Rh$_{4}$Sc$_{4}$Y$_{5}$ [I4/m, No. 87] / r2SCAN / formation energy: -0.6 eV per atom
Mo2VSe6 [Cm] / r²SCAN+D3(BJ) / formation energy: -0.8 eV per atom
C$_{7}$Hf$_{2}$Nb$_{2}$Ta$_{3}$ [I4mm, No. 107] / AM05 (remark: doubtful: it includes the strain energy of another functional's geometry) / formation energy: -0.7 eV per atom
PdPt$_{2}$Te$_{6}$ [P$\bar{3}$1m, No. 162] / TM (remark: doubtful: it includes the strain energy of another functional's geometry) / formation energy: -0.4 eV per atom
Ga$_{2}$O$_{4}$Sr [Fd$\bar{3}$m, No. 227] / LDA (remark: doubtful: it includes the strain energy of another functional's geometry) / formation energy: -2.4 eV per atom
MgPd$_{4}$Pt [Cmmm, No. 65] / r2SCAN / formation energy: -0.4 eV per atom
Zr3Pt2NiAl3 [P-62m] / HSE06 (remark: doubtful: it includes the strain energy of another functional's geometry) / formation energy: -1.1 eV per atom
Co$_{2}$Ge$_{2}$MoSiTi$_{3}$ [Pm, No. 6] / SevenNet-0 (machine-learned potential) / formation energy: -0.7 eV per atom